Calculated properties

## orthorhombic HfO₂ (Pca2₁, No. 29), Zr_Hf–Si_Hf center, charge +1, spin 1/2, about C1 symmetry, nucleus: Hf with 7 O at 2.01 to 2.48 Å, 2.48 Å from the atom with the most spin
PBEsol on HSE06 geometries results
remark: the electron may be partly the host's own; the isotropic part lacks core polarization
isotropic ¹⁷⁷Hf hyperfine coupling a: -3.33 MHz
axial ¹⁷⁷Hf hyperfine coupling b (A∥ = a + 2b): 0.22 MHz